First-principles data

According to mBEEF, a neutral interstitial C atom in Mg<sub>6</sub>Ir (Cmcm, no. 63) (42-atom host supercell) has a DOS near E<sub>F</sub> (about ±0.4 eV) of 0.413 states/eV per atom.